Computed values

HISS predicts that tetragonal CrPd2Au (P4/mmm) (remark: doubtful: the run may have ended in a false, metastable or unconverged electronic or spin state) has a N(E) within ~0.4 eV of E_F of 0.451 states/eV per atom, a spin polarization ratio near the Fermi energy of 46.60 % and a largest local spin magnetic moment μ_spin of 4.078 Bohr magnetons.
r²SCAN+SOC gives the Hf_Ti defect (next to 2 Al and 10 Ti) in tetragonal Ti8Al (I4/mmm) (1 out of 24) a N(E) within ~0.4 eV of E_F of 1.216 states/eV per atom.
r²SCAN gives a (001) film of ZrIr2Si (about 10 Å thick (on the ordered crystal's own axes)) a workfunction of 4.45 eV.
r²SCAN predicts that C substituting for N in Ti4InGeN2 (P-6m2) (1 in 8) has a substitution energy E_sub of 1.35 eV.
LDA predicts that the tetragonal YFePdSi2 (100) surface (I-4m2) (11.8 Å thick layer) has a N(E) within ~0.2 eV of E_F of 0.716 states/eV per atom, a spin polarization ratio near the Fermi energy of -7.07 % and a largest local spin magnetic moment μ_spin of 1.485 Bohr magnetons.
HSE06 gives trigonal K3NaP2O6F2 (P-3m1) a calculated widest band gap in the vicinity of the Fermi level of 6.512 eV and a calculated E_LUMO − E_HOMO of 6.512 eV.
HSE06 predicts that the B_i[0] defect in rhombohedral Mg4Zn3 (R-3) (28-atom cell, Zn-rich growth conditions) (remark: doubtful: it includes the strain energy of another functional's geometry) has an E_form of 1.97 eV.
PBEsol predicts that Ni substituting for Zn in Ag5ZnSb (P4/mmm) (1 in 4) has a substitution energy E_sub of 0.92 eV.
SOGGA gives the scheelite-type CsTcO4 (100) surface (I41/a) (9.0 Å thick layer) a calculated E_g (direct) of 3.287 eV.
HSE06 predicts that the Sb_i[0] defect in trigonal Ba6RhSb2 (P31m) (supercell size: 27 atoms) has a N(E) within ~0.4 eV of E_F of 0.566 states/eV per atom.
HSE06 gives the V_Sb[0] defect in trigonal Zr6IrSb2 (P31m) (pure-element reservoirs, 27-atom supercell) (remark: doubtful: it includes the strain energy of another functional's geometry) an E_form of 4.91 eV.
PBEsol gives the Li_Ag defect in 2H-Ag (4.17% Li-doped) (remark: doubtful) a N(E) within ~0.4 eV of E_F of 0.241 states/eV per atom.